MACE-MPA-0 (machine-learned potential) run on PdNiGe (Amm2), (010) surface, 5.5 Å slab finished: surface energy γ = 1.5 J/m2
DFT-PBE run on Ir₂Cu (I4/mcm), (101) surface, 7.1 Å slab (remark: doubtful: it includes the strain energy of another functional's geometry) finished: surface energy γ = 1.0 J/m2
DFT-PBE run on HfTaO4 (R-3m), (11-20) surface, 7.1 Å film finished: surface energy γ = 0.9 J/m2
DFT-PBE run on cubic RbBH4 (F-43m), (001) surface, 13.9 Å film finished: surface energy γ = 0.1 J/m2
DFT-PBE run on Ga₂NP (R3m), (112̄0) surface, 3.6 Å slab finished: surface energy γ = 0.3 J/m2
optB86b-vdW run on palladium diselenide (Pa3̄), (001) surface, 12.5 Å slab (remark: doubtful: it includes the strain energy of another functional's geometry) finished: surface energy γ = 0.5 J/m2
DFT-PBEsol run on HfTiO4 (C2/m), (100) surface, 6.0 Å film finished: surface energy γ = 0.6 J/m2
MACE-MPA-0 (machine-learned potential) run on PdNiGeSi (Pmc21), (010) surface, 11.8 Å film finished: surface energy γ = 1.4 J/m2
DFT-PBEsol run on InAlN₂ (I4̄2d), (110) surface, 6.6 Å slab finished: surface energy γ = 1.9 J/m2
DFT-r2SCAN run on Pt₂Ga₃ (P3̄m1), (0001) surface, 5.3 Å slab finished: surface energy γ = 1.1 J/m2
DFT-r2SCAN run on chalcopyrite MgSnAs₂, (110) surface, 4.3 Å slab finished: surface energy γ = 0.6 J/m2
DFT-PBEsol run on RhCuAl2 (C2/m), (010) surface, 5.7 Å film finished: surface energy γ = 1.8 J/m2
DFT-r2SCAN run on SrCd2Sb2 (P-3m1), (11-20) surface, 9.4 Å film (remark: doubtful: it includes the strain energy of another functional's geometry) finished: surface energy γ = 0.5 J/m2
DFT-r2SCAN run on Ti₂MnCo (P4/mmm), (110) surface, 8.4 Å slab (remark: doubtful: it includes the strain energy of another functional's geometry) finished: surface energy γ = 2.3 J/m2
WC run on Ta₂NbAl₉ (C2/m), (100) surface, 4.2 Å slab (remark: doubtful: it includes the strain energy of another functional's geometry) finished: surface energy γ = 2.5 J/m2
MACE-MPA-0 (machine-learned potential) run on monoclinic InGaO₃, (100) surface, 12.9 Å slab finished: surface energy γ = 0.4 J/m2